## amorphous InGaZnO$_{4}$, O atom (bonded to 1 In, 1 Ga and 1 Zn; 3.03 Å from the defect) at interstitial H (charge -1; as H on metal; nearest metals Zn at 1.7 Å, Ga at 1.7 Å, Ga at 3.1 Å, In at 3.4 Å and In at 3.4 Å)
r2SCAN meta-GGA results
remark: not checked against measurements; a learned potential made the glass; usually not the lowest form at this charge; includes a lasting rearrangement of the glass; without the cell's charged background, about 0.2 eV higher per unit of positive charge; with the core hole its sign may differ
initial-state O 1s binding-energy shift (relative to its element's mean in the defect-free film): 0.33 eV
initial-state O 1s binding-energy shift (relative to the same atom without the defect): -0.06 eV